First-principles data

With DFT-PBE, we obtain for the (100) surface of SnSi2Ge3 in I-4m2 (4.1 Å film, hydrogen-capped) (remark: doubtful: it includes the strain energy of another functional's geometry) an E_surf with the bulk solid and H₂ molecules as reference states of 0.273 J m⁻².
With rSCAN, we obtain for 3C-SiC(1 1 0) (d_slab = 13.9 Å, hydrogen termination) (remark: doubtful: it includes the strain energy of another functional's geometry) an E_surf with the bulk solid and H₂ molecules as reference states of -0.111 J m⁻².
Calculations on C(1 1 1) in Fd3̄m (d_slab = 18.5 Å, hydrogen termination) with DFT-r2SCAN (remark: doubtful: it includes the strain energy of another functional's geometry) yield an E_surf with the bulk solid and H₂ molecules as reference states of -0.952 J m⁻².
With DFT-PBE, we obtain for Si(1 1 0) (d_slab = 9.7 Å, hydrogen termination) an E_surf with the bulk solid and H₂ molecules as reference states of 0.139 J m⁻².